compound & space group & system & theory & remark & γ$_{surf}$ [J/m^2] \\
\hline
NaBaAs & P-62m & (10-11) surface & DFT-r2SCAN & - & 0.57 \\
CNS2F5 & P-1 & (010) surface & r2SCAN+rVV10 & - & 0.10 \\
C15 HfW2 & Fd-3m & (210) surface & DFT-r2SCAN & - & 3.42 \\
O6 Ru1 Sr3(11-3) surface & No. 14 & - & DFT-r2SCAN & - & 0.86 \\
HfTiZnN & Cmcm & (130) surface & DFT-r2SCAN & - & 1.77 \\
Zr2RhAu3 & P4mm & (112) surface & DFT-r2SCAN & - & 1.67 \\
spiroffite-type Co$_{2}$Te$_{3}$O$_{8}$(100) surface & - & - & DFT-r2SCAN & - & 0.50 \\
chalcopyrite CdSnSb$_{2}$(103) surface & - & - & r2SCAN+rVV10 & - & 0.62 \\
Hg3S2F2 & I213 & (310) surface & r2SCAN+rVV10 & may be polar & 0.69 \\
LiYS2 & R-3m & (0001) surface & r2SCAN+rVV10 & may be polar & 1.46 \\
Ti10CoAs5 & I422 & (101) surface & DFT-r2SCAN & - & 1.73 \\
Mn3RhAs4 & P2/m & (10-1) surface & DFT-r2SCAN & - & 0.84 \\
O2 Rb1 Tb1(10-14) surface & No. 166 & - & r2SCAN+rVV10 & - & 0.75 \\
In1 Sb1 Te1 Zn1(10-14) surface & No. 160 & - & r2SCAN+rVV10 & - & 0.59 \\
NaCl-type cerium nitride(110) surface & - & - & DFT (LDA) & - & 1.67 \\
Al3 Ta1 Zr4(001) surface & No. 140 & - & DFT-r2SCAN & - & 2.00 \\
C$_{7}$H$_{2}$N$_{2}$S$_{2}$F$_{3}$(111) surface & No. 2 & - & r2SCAN+rVV10 & - & 0.11 \\
Cu4 Mo5 O17(10-1) surface & No. 2 & - & DFT-r2SCAN & - & 0.45 \\
ilmenite-type magnesium titanate(01-12) surface & - & - & DFT-r2SCAN & - & 1.34 \\
Sc4SbS3 & P63/mmc & (10-11) surface & DFT-r2SCAN & - & 0.95 \\
Ca4Ni2RhC5 & C2/m & (201) surface, no spin & DFT-r2SCAN & - & 1.13 \\
Cu1 Er1 In1(20-21) surface & No. 189 & - & DFT-r2SCAN & - & 1.32 \\
Ge2 La3 Si2(001) surface & No. 12 & - & DFT-r2SCAN & - & 0.80 \\
N2 V3(01-12) surface & No. 167 & - & DFT-r2SCAN & - & 2.30 \\
Al1 Au2 Zr1(001) surface & No. 59 & - & DFT-r2SCAN & perhaps lowered by a distortion & 1.35 \\
CrGeSbO6 & P42nm & (210) surface & r2SCAN+U & may be polar & 1.64 \\
Ba2Ta5O9 & P4/mmm & (100) surface & DFT-r2SCAN & - & 1.43 \\
Ga1 Ni3 Ta2(10-12) surface & No. 194 & - & DFT-r2SCAN & - & 2.56 \\
Cr1 F5 Rb2(102) surface & No. 62 & - & r2SCAN+rVV10 & - & 0.42 \\
Ge5 Ti6(001) surface & No. 72 & - & DFT-r2SCAN & - & 1.69 \\
Hg1 Mg4 S5(100) surface & No. 87 & - & DFT-r2SCAN & - & 0.52 \\
TiAl2 & I41/amd & (118) surface & DFT-r2SCAN & - & 1.76 \\